crystal	system	method	remark	O 1s binding energy (referenced to the vacuum level of the adsorbate-free surface, calibrated to one measured line) [eV]	O 1s core-level shift with respect to the substrate line [eV]
hydroxyl-covered monoclinic HfO₂(-111) with OH densities of 2.3 nm⁻² (terminal) and 2.3 nm⁻² (bridging)	surface O atom (bonded to 2 Hf, and to S of the adsorbate; accepting an H bond from O; 0.5 Å below the adsorbate-free surface's top heavy atom) beside reacted SF4 (split into F3S (on O) and F (on Hf)), coverage 0.76 per nm²	HSE06 ΔSCF on r²SCAN+rVV10 geometries	its lab check passed, but had no case like this; other products may be lower	536.24	1.04